Within DFT (r2SCAN), the (001) surface of α-trititanium pentoxide (t_film = 9.7 Å) is found to have a workfunction of 2.98 eV.

A (001) film of Co2Pd (about 12 Å thick ({110} on the underlying cubic axes), with Mn for the outermost Co) was studied in DFT-PBEsol, where its workfunction equals 3.69 eV.

Within DFT-PBEsol, the (11-20) surface of Li3InGa (No. 160) (t_film = 9.0 Å) is found to have a workfunction of 3.85 eV.

Within DFT-PBE, the (11-20) surface of TaNbC2 (P-6m2) (9.1 Å film) is found to have a workfunction of 3.50 eV.

Within DFT-PBE, the (100) surface of CoNiSi4 (No. 12) (t_film = 6.2 Å) is found to have a workfunction of 4.97 eV.

The (100) surface of ThNi (No. 62) (t_film = 20.8 Å) was studied in DFT-PBEsol, where its workfunction equals 2.80 eV.

Within DFT (LDA), a sheet of PdTiMoSe6 (Cm) (1 layer) (remark: doubtful) is found to have a workfunction of 5.46 eV.

Within DFT-PBEsol, a slab model of the (10-10) surface of zinc (Zn) (approx. thickness 12 Å, Ga instead of the outermost Zn) is found to have a workfunction of 3.93 eV.